Computed values

## 2H-MoS2 in P63/mmc, N on S's site next to a vacancy of S, 2H polytype, at the measured lattice, charge 0, Cs but nearly C3v symmetry, local vibrational mode: the 3rd highest of 3
r2SCAN results
remark: may lie within the host's longitudinal optical band
harmonic ¹⁴N → ¹⁵N isotope shift for the defect N atom: -7.9 cm^-1

## 4H-silicon carbide in P6_3mc, B_Si-B_Si associate, 4H polytype, charge -1, C1 symmetry, local vibrational mode: the 3rd highest of 5, mostly of atoms other than the defect's B and B, in a phonon gap
r2SCAN results
remark: its lab check passed, but had no case like this
harmonic isotope shift for ¹¹B → ¹⁰B at both B atoms of the defect: 2.5 cm^-1

## MgO in Fm-3m, B on Mg's site next to Li on Mg's site, charge 0, Cs symmetry, local vibrational mode: the 4th highest of 4
r2SCAN results
remark: its lab check passed, but had no case like this
isotopic shift Δν in the harmonic approximation (¹⁰B relative to ¹¹B at the B atom of the defect): 20.9 cm^-1

## zinc blende aluminum arsenide, O_As, charge +1, C3v symmetry, local vibrational mode: the 5th highest of 5, 2-fold degenerate, in a phonon gap
r2SCAN results
remark: its lab check passed, but had no case like this; the structure may be metastable in r2SCAN
harmonic wavenumber shift Δν on substituting ¹⁸O for ¹⁶O at the defect's oxygen site: -1.9 cm^-1

## diamond-cubic Ge in Fd-3m, B on Ge's site next to Bi on Ge's site, at the measured lattice, charge 0, C3v symmetry, local vibrational mode: the 2nd highest of 2
r2SCAN results
isotopic shift Δν in the harmonic approximation (¹⁰B relative to ¹¹B at the B atom of the defect): 21.4 cm^-1

## zinc blende gallium phosphide, Mg_Ga-O_P associate, charge -1, Cs symmetry, local vibrational mode: the highest of 3, shared by the defect's O and Mg
r2SCAN results
harmonic wavenumber shift Δν on substituting ¹⁸O for ¹⁶O at the defect's oxygen site: -20.7 cm^-1
harmonic wavenumber shift Δν̃ of the ²⁶Mg-labelled defect relative to the ²⁴Mg defect: -4.2 cm^-1

## carbon (C) in Fd-3m, C_i-C_i associate, charge 0, C1 symmetry, local vibrational mode: the 5th highest of 5 found about its light atoms, mostly of atoms other than the defect's C and C
r2SCAN results
remark: the defect has a further local mode, which wasn't calculated
¹²C→¹³C isotope shift of the harmonic frequency with both defect C atoms substituted: -5.1 cm^-1

## monoclinic zirconium dioxide, C_O-Si_Zr associate, charge +3, at a 3-fold site of O, C1 symmetry, local vibrational mode: the highest of 3, mainly a stretch of O-C
r2SCAN results
remark: its lab check passed, but had no case like this
¹²C→¹³C isotope shift of the harmonic frequency for the defect's C atom: -30.9 cm^-1
isotopic shift Δν in the harmonic approximation (³⁰Si relative to ²⁸Si at the Si atom of the defect): -0.8 cm^-1
Δω_harm (¹⁶O → ¹⁸O at an O site 1.33 Å from the defect C): -21.9 cm^-1

## 2H-tungsten diselenide, O_Se-H_i associate, 2H polytype, at the measured lattice, charge +1, C3v symmetry, local vibrational mode: the highest of 4, mainly a stretch of O-H
r2SCAN results
deuterium isotopic shift Δν in the harmonic approximation (D substituted for the defect H): -984.5 cm^-1
harmonic isotopic frequency ratio ω_H/ω_D (D substituted for the H atom of the defect): 1.373
harmonic wavenumber shift Δν on substituting ¹⁸O for ¹⁶O at the defect's oxygen site: -12.0 cm^-1

## monoclinic gallium(III) oxide, C_O-Li_Ga associate, charge +2, at a 6-fold site of Ga, 3-fold site of O and a 4-fold site of O, C1 symmetry, local vibrational mode: the 2nd highest of 3, mainly a stretch of O-C
r2SCAN results
remark: its lab check passed, but had no case like this; the structure may be metastable in r2SCAN
¹²C→¹³C isotope shift of the harmonic frequency for the defect's C atom: -29.3 cm^-1
Δω_harm (¹⁶O → ¹⁸O at an O site 1.30 Å from the defect C): -21.8 cm^-1

## zincite (zinc oxide), Na_Zn-Si_Zn associate, charge +1, C1 symmetry, local vibrational mode: the 2nd highest of 4
r2SCAN results
remark: its lab check passed, but had no case like this
isotopic shift Δν in the harmonic approximation (³⁰Si relative to ²⁸Si at the Si atom of the defect): -12.1 cm^-1
Δω_harm (¹⁶O → ¹⁸O at an O site 1.67 Å from the defect Si): -15.8 cm^-1

## polar orthorhombic hafnia in Pca2_1, C_O, charge +2, at a 4-fold site of O, C1 symmetry, local vibrational mode: the highest of 2, mainly a stretch of O-C
r2SCAN results
remark: its lab check passed, but had no case like this
¹²C→¹³C isotope shift of the harmonic frequency for the defect's C atom: -19.2 cm^-1
Δω_harm (¹⁶O → ¹⁸O at an O site 1.48 Å from the defect C): -14.8 cm^-1

## hafnon (hafnium silicate), B_Si-Si_Hf associate, charge -2, Cs symmetry, local vibrational mode: the 3rd highest of 3, in a phonon gap
r2SCAN results
remark: its lab check passed, but had no case like this
isotopic shift Δν in the harmonic approximation (¹⁰B relative to ¹¹B at the B atom of the defect): 17.2 cm^-1

## zinc-blende InP in F-43m, Mg on In's site next to P on In's site, charge -1, C1 symmetry, local vibrational mode: the 12th highest of 14 found about its light atoms, in a phonon gap
r2SCAN results
remark: its lab check passed, but had no case like this; further local modes may be missing
harmonic wavenumber shift Δν̃ of the ²⁶Mg-labelled defect relative to the ²⁴Mg defect: -2.2 cm^-1

## alpha-gallium nitride, Sc_Ga-N_i associate, charge 0, C1 but nearly Cs symmetry, local vibrational mode: the 3rd highest of 3, in a phonon gap
r2SCAN results
remark: its lab check passed, but had no case like this
harmonic ¹⁴N → ¹⁵N isotope shift for the defect N atom: -2.3 cm^-1

## zinc-blende GaAs in F-43m, O on As's site next to O on As's site, charge +2, C2v symmetry, local vibrational mode: the 4th highest of 6, shared by the defect's O and O
r2SCAN results
¹⁶O → ¹⁸O isotope shift of the harmonic frequency (both defect O atoms substituted): -20.6 cm^-1

## bixbyite indium(III) oxide, Al_In-W_In associate, charge +3, C1 symmetry, local vibrational mode: the only one found about its light atoms, mainly a stretch of O-Al
r2SCAN results
remark: its lab check passed, but had no case like this
Δω_harm (¹⁶O → ¹⁸O at an O site 1.82 Å from the defect Al): -15.6 cm^-1

## zinc blende ZnTe, P_Te-H_i associate, charge 0, C3v symmetry, local vibrational mode: the 3rd highest of 7 found about its light atoms, 2-fold degenerate
r2SCAN results
remark: the defect has a further local mode, which wasn't calculated
deuterium isotopic shift Δν in the harmonic approximation (D substituted for the defect H): -18.0 cm^-1
harmonic isotopic frequency ratio ω_H/ω_D (D substituted for the H atom of the defect): 1.059

## theta-Al2O3 in C2/m, interstitial H, charge -1, Cs symmetry, local vibrational mode: the highest of 3, an asymmetric Al-H-Al stretch
r2SCAN results
deuterium isotopic shift Δν in the harmonic approximation (D substituted for the defect H): -586.6 cm^-1
harmonic isotopic frequency ratio ω_H/ω_D (D substituted for the H atom of the defect): 1.397